Computed values

| compound | space group | method | result |
|---|---|---|---|
| Al₄NiCuRu₂ | No. 99 | r²SCAN | elastic constant C33 212.6 GPa; elastic constant C44 113.9 GPa; Poisson's ratio (Hill average) 0.315; longitudinal speed of sound in a polycrystal 6.358 km/s; transverse speed of sound in a polycrystal 3.305 km/s; elastic Debye temperature 470.1 K |
| Nb2VW3 | P4/mmm | r²SCAN | density 13.61 g/cm³; mean distance to the nearest neighbour 2.736 Å; lattice constant a 3.180 Å; lattice constant c 9.511 Å; mean distance from the Nb site to its 14 nearest neighbours 2.951 Å |
| GeCrF₆ | No. 148 | GGA-PBEsol | bulk modulus 19 GPa |
| GaCuPdBa | No. 160 | SevenNet-0 (machine-learned potential) | bulk modulus 51 GPa |